First-principles data

## TiPd, (100)-cut slab, roughly 11 Å in thickness, outermost Pd sites occupied by Pt
r2SCAN meta-GGA results
electron work function: 4.09 eV

## Sc2RuAl3 in P63/mmc, (10-10) surface, 13.7 Å film
mBEEF results
electron work function: 3.62 eV

## CdSbO2Cl in P21/m, (010) surface, 6.0 Å film
r2SCAN meta-GGA results
mean NN distance: 2.120 Å
slab thickness d between the centres of the outermost atoms: 4.474 Å
shortest interatomic distance: 1.969 Å

## Rh3Ga, (111) film, about 13 Å thick, with In for the outermost Ga
DFT (PBEsol) results
density of electronic states g(E) within roughly 0.2 eV on either side of the Fermi level: 1.267 states/eV per atom